Calculated properties

monoclinic Ag₂CdGeSe₃Te (Cm), Pb(Ge) center, 1 in every 4 substituted by HSE06 → computed widest gap near the Fermi level 0.527 eV, computed gap between filled and empty levels 0.527 eV
Rb2NiS2 (Immm) by SCAN → computed widest gap near the Fermi level 1.248 eV, computed gap between filled and empty levels 1.248 eV
monoclinic InAl₂B₃N₆ (Cm) by LDA → computed widest gap near the Fermi level 1.518 eV, computed gap between filled and empty levels 1.518 eV
Hf₂TiSe₆, neutral V(Ti) center in a sheet, 36-atom supercell by HISS → computed widest gap near the Fermi level 1.143 eV